| Formula | Symmetry | Case | Method | Remark | Result | experiment |
|---|---|---|---|---|---|---|
| tetragonal ZrCuSiAs | P4/nmm, #129 | neutral Si vacancy (V_Si), relative to the pure elements, supercell of 32 atoms | rev-vdW-DF2 | doubtful: it includes the strain energy of another functional's geometry | formation enthalpy 1.8 eV | - |
| orthorhombic YScInN3 | Imm2, #44 | - | GGA-PBEsol | - | average volume per atom 13 Å^3/atom | - |
| monoclinic InGaP2 | Cm, #8 | - | HSE | - | calculated band gap 1.6 eV | Ga0.5In0.5P (alloy, F-43m): band gap = 1.92 eV (298 K, totally disordered alloy, near 1:1 Ga:In) |
| hexagonal In3Sr | P63/mmc, #194 | (0001) face, 5.0 Å slab | GGA-PBEsol | - | average nearest-neighbor distance ⟨dNN⟩ 3.224 angstrom; slab thickness between the outermost nuclei 2.717 angstrom; shortest interatomic contact 3.153 angstrom | - |
| tetragonal Al3FeCo2Ni2 | I4mm, #107 | neutral Ni vacancy (V_Ni), relative to the pure elements, supercell of 32 atoms | GGA-PBEsol | - | formation enthalpy 1.3 eV | - |
| triclinic Al5In3O12 | P1, #1 | - | MACE-MPA-0+D3(BJ) (machine-learned potential) | - | S-wave velocity of the polycrystalline material 4.243 km s⁻¹; Debye temperature from elastic wave velocities 661.8 K | - |
| Nb3Mo3N4 | P4mm | - | SevenNet-0 (machine-learned potential) | - | stiffness matrix element C44 13.34 GPa | - |
| rhombohedral In4PAs3 | R3m, #160 | S-for-As substitution (S_As) (site 1 of 3), 1-in-12 replacement | GGA-PBEsol | - | calculated highest occupied to lowest unoccupied eigenvalue gap 0.000 eV | - |
| ZnSiPAs | - | (11-20) slab, slab thickness of about 8 Å, indexed in the ordered cell, As atoms nearest the surface replaced with Bi | optB86b-vdW | - | valence band maximum below the vacuum level 4.3 eV | - |
| cubic ZnCd3Te4 | Pm-3m, #221 | - | PET-OMAD-S (machine-learned potential) | - | formation energy -0.2 eV atom⁻¹ | - |
| rhombohedral MgZnO2 | R3m, #160 | (11-20) face, 6.5 Å slab | rigid-ion Morse (force field) | - | surface formation energy 1.3 J/m² | - |
| rhombohedral Li4Mg2AuGa | R3m, #160 | (11-20) face, 6.9 Å slab | RPBE+D3 | - | work function φ 3.6 eV | - |